DFT results

| Compound | Space group | Case | Functional | Remark | Result |
|---|---|---|---|---|---|
| tetragonal Zr₂AgAl | P4/mmm | [110] axis strained uniaxially by +0.5% | LDA | doubtful: the average over energy may be far from the value at the Fermi level itself, and can even change the other way | density of states within about 0.2 eV of the Fermi level 0.835 states/eV per atom |
| TiNbRu3Ga | Amm2 | +3% uniaxial strain along [001] | r2SCAN+D3(BJ)-ATM | - | density of states within about 0.2 eV of the Fermi level 0.172 states/eV per atom; energy relative to the unstrained cell 11.05 meV/atom; uniaxial stress, positive in tension 8.109 GPa |
| TiPt5 | Cmmm | - | AM05 | - | density of states within about 0.2 eV of the Fermi level 0.823 states/eV per atom |
| SrCaLa2Au | P4/mmm | - | PBEsol | - | density of states within about 0.2 eV of the Fermi level 1.568 states/eV per atom; shear modulus (Hill average) 12.42 GPa; Young's modulus (Hill average) 33.17 GPa; elastic constant C11 60.94 GPa; elastic constant C12 32.24 GPa; elastic constant C13 15.99 GPa |
| hexagonal V₂CGe | P6₃/mmc | P = 3 GPa | MS-B86bl | - | density of states within about 0.2 eV of the Fermi level 0.571 states/eV per atom |
| hexagonal NbSe | P6₃/mmc | keeping the NbS lattice | HSE06 | - | density of states within about 0.2 eV of the Fermi level 0.489 states/eV per atom; mean Fermi velocity 6.532 10⁵ m/s |
| tetragonal Au₅Ag | P4/mmm | - | PBEsol | doubtful | density of states within about 0.2 eV of the Fermi level 0.253 states/eV per atom |
| tetragonal Zr₂InAl | I4̄m2 | - | WC | - | density of states within about 0.2 eV of the Fermi level 0.597 states/eV per atom; mean Fermi velocity 3.193 10⁵ m/s |
| tetragonal Ag₄Sc | I4/m | - | PBEsol | - | density of states within about 0.2 eV of the Fermi level 0.339 states/eV per atom; Drude plasma energy (mean over directions) 4.357 eV; Drude plasma energy (in the basal plane) 4.307 eV; Drude plasma energy (along c) 4.456 eV; resistivity times mean free path, ρλ (mean over directions) 16.20 10⁻¹⁶ Ω m²; resistivity times mean free path, ρλ (in the basal plane) 16.55 10⁻¹⁶ Ω m² |
| orthorhombic La₂AlSi₂ | Immm | keeping the La₂InSi₂ lattice | r2SCAN | - | density of states within about 0.2 eV of the Fermi level 0.661 states/eV per atom; Drude plasma energy (mean over directions) 3.373 eV; resistivity times mean free path, ρλ (mean over directions) 18.71 10⁻¹⁶ Ω m² |
| rhombohedral Zr₂VFe₃ | R3̄m | P = 12 GPa | r2SCAN+rVV10 | doubtful | density of states within about 0.2 eV of the Fermi level 0.720 states/eV per atom; spin polarisation near the Fermi level 21.50 %; largest spin moment on one atom 2.050 μB |
| tetragonal Nb₃TiMo₄ | P4/mmm | - | AM05 | - | density of states within about 0.2 eV of the Fermi level 0.931 states/eV per atom |
| tetragonal BaRhSnGe₂ | I4mm | - | HSE06 | - | density of states within about 0.2 eV of the Fermi level 0.298 states/eV per atom |
| tetragonal MoAu₆Al | P4/mmm | - | PBEsol | not the ground state | density of states within about 0.2 eV of the Fermi level 0.675 states/eV per atom; spin polarisation near the Fermi level -19.24 %; shear modulus (Hill average) 25.95 GPa; Young's modulus (Hill average) 74.00 GPa; elastic constant C11 186.6 GPa; elastic constant C12 147.7 GPa |
| cubic Hf₂NiAg | Fm3̄m | - | r2SCAN | - | density of states within about 0.2 eV of the Fermi level 1.107 states/eV per atom; mean Fermi velocity 3.472 10⁵ m/s |
| LaTi2Ga2 | I4/mmm | on the lattice of LaSc2Ga2 | WC | - | density of states within about 0.2 eV of the Fermi level 1.072 states/eV per atom; spin polarisation near the Fermi level 16.69 %; largest spin moment on one atom 0.757 μB |